{"formula": "ordered HgSe0.125Te0.875", "sg": "P3m1, trigonal", "xc": "Stillinger-Weber (force field)", "bulk modulus K [GPa]": 43}